Computed values

r2SCAN with HSE06 band edges gives a niobium substitutional on zirconium (NbZr) in ordered Hf0.875Zr0.125O2 (space group P-1) a unpaired electrons (charge +1) of 0.00, a unpaired electrons (charge 0) of 1 and a unpaired electrons (charge -1) of 2.

r2SCAN+rVV10 gives the (001) surface of Ba2LaInSe4 (space group P2/m) (ending in half a plane of BaIn over 2 Se) an outer atoms move out from slab middle (In) of -0.42 Å and an outer atoms move out from slab middle (Ba) of -0.37 Å.

HSE gives the nitrogen-sulfur pair (NSi–SSi) in diamond cubic Si a transition level above valence band (+1/0) of 1.05 eV and a transition level below conduction band (+1/0) of 0.09 eV.

HSE predicts that vanadium (V, which isn't a vacancy) on Si's site next to a vacancy of Si in 4H-SiC (space group P63mc) (remark: V_Si–v_Si(+1) can rearrange into a lower defect; V_Si–v_Si can rearrange into a lower defect; shallow levels aren't counted) has a highest stable charge of 1 e.

r2SCAN with HSE06 band edges gives interstitial sulfur (S_{i}) in LaCuS2 (space group P2_1/c) (remark: further charges may be stable) a transition level above valence band (0/-2) of 1.68 eV and a transition level below conduction band (0/-2) of 0.51 eV.

HSE predicts that a nitrogen substitutional on oxygen (NO) in calcite-type InBO3 (space group R-3c) has a transition level above valence band (0/-1) of 2.81 eV and a transition level below conduction band (0/-1) of 1.90 eV.

r2SCAN+rVV10 with HSE06 band edges gives a nickel substitutional on indium (NiIn) in SrIn2S4 (space group Fddd) (site multiplicity 32, Wyckoff letter h, frac. coords 0.09 0 0.95) (remark: further charges may be stable) a unpaired electrons (charge 0) of 3 and a unpaired electrons (charge -1) of 2.

r²SCAN predicts that a vacancy of Ga next to a vacancy of O in β-Ga2O3 (space group C2/m) (remark: v_Ga–v_O can rearrange into a lower defect) has a transition level above valence band (0/-1) of 1.06 eV.

r2SCAN with HSE06 band edges predicts that a magnesium substitutional on lithium (MgLi) in Li2W2O7 (space group P-1) (Wyckoff 2i, x = 0.14, y = 0.5, z = 0.77, growth conditions giving the defect its lowest formation energy) (remark: further charges may be stable) has a formation energy with Fermi level at valence band top (charge +1) of -2.85 eV and a formation energy with Fermi level at valence band top (charge 0) of 0.85 eV.

HSE gives the Rb2Pb4O7 (010) surface (space group P-1) (Rb2PbO2-terminated, with O beneath, from the bulk band edges) an electron affinity of 2.90 eV.

r2SCAN+U gives the (100) surface of Ba2CoGe2O7 (space group P-421m) (ending in half a plane of CoO over O) a moment within spheres of topmost atoms (Co) of 2.40 μB.

r²SCAN predicts that Ba2SrWO6 (space group R-3) has a nearest neighbours (W–O) of 1.93 Å, a nearest neighbours (Sr–O) of 2.43 Å and a nearest neighbours (Ba–O) of 2.70 Å.

r²SCAN gives a neutral Y vacancy in YSc3O6 (space group Ia-3) (Y-rich) a formation energy of 13.96 eV.

HSE gives a promethium substitutional on barium (Pm_{Ba}) in gurimite (Ba3V2O8) (direct coordinates 0 0 0.21, Wyckoff symbol 6c) (remark: 4f levels left out) a transition level above valence band (+1/0) of 4.09 eV, a transition level below conduction band (+1/0) of 1.30 eV, a transition level above valence band (0/-1) of 4.97 eV and a transition level below conduction band (0/-1) of 0.41 eV.

r²SCAN gives the YAlGeO5 (201) surface (space group Pbam) (O-terminated, with O beneath) a surface energy of 1.34 J/m2.

r2SCAN with HSE06 band edges gives a lithium substitutional on zinc (LiZn) in Zn2Sn2AsP3 (space group C2) (under the most favorable growth conditions for the defect) a formation energy with Fermi level in mid gap of 0.44 eV.

HSE gives Se on Zn's site in ZnGa2Se4 (space group P-42m) a transition level above valence band (-1/-2) of 1.97 eV and a transition level below conduction band (-1/-2) of 0.20 eV.

r2SCAN+rVV10 with HSE06 band edges gives a cobalt substitutional on germanium (CoGe) in Ge3TeSe2 (space group P3m1) (1b position, fractional coordinates 1/3, 2/3, 0.32) a transition level above valence band (0/-1) of 0.16 eV and a transition level below conduction band (0/-1) of 0.54 eV.

r2SCAN+rVV10 with HSE06 band edges predicts that S on Cd's site in CdS (space group P63mc) (site 2b at 1/3 2/3 0.25) has an emission width at 300 K (electron capture at charge +1) of 0.41 eV.

HSE gives the (10-1) surface of Nd2CoMnO6 (space group P21/c) (ending in O over O and O, from the bulk band edges) (remark: 4f levels left out) an ionization energy of 6.09 eV.

r²SCAN gives the Cu3VTe2Se2 (110) surface (space group Cmm2) (terminated by half a plane of Cu, with Te beneath) an outer atoms move out from slab middle (Cu) of -0.36 Å.

r2SCAN with HSE06 band edges gives a niobium substitutional on titanium (NbTi) in TiSnO4 (space group I4_1md) (remark: further charges may be stable) a unpaired electrons (charge +1) of 0.00 and a unpaired electrons (charge 0) of 1.

r²SCAN predicts that the MnFeCo6 (100) surface (space group Amm2) (MnCo3-terminated, with FeCo3 beneath) has a work function of 4.74 eV.

r2SCAN+rVV10 predicts that Ba2RuIrGe2 (space group P-4m2) has a formation energy of -0.59 eV/atom.